Computed values

The ligand transfer Cl* + BBr3 → Br* + BClBr2, which hands Br to a top Ni atom (originally bonded to 5 Cl) on (10-14) surface of NiCl2 (1.44 nm^2 surface supercell) was studied in r²SCAN+rVV10 (remark: the saddle may be that of another motion), where its bromine-nickel distance in the transition-state geometry, for the bond that forms equals 2.33 angstrom, its boron-chlorine distance in the transition-state geometry, for the bond that forms equals 1.77 angstrom, its B-Br separation at the saddle point (bond broken in the reaction) equals 4.70 angstrom, its Cl-Ni separation at the saddle point (bond broken in the reaction) equals 3.73 angstrom and its lower bound on the imaginary frequency of the first-order saddle point equals 33 cm^-1.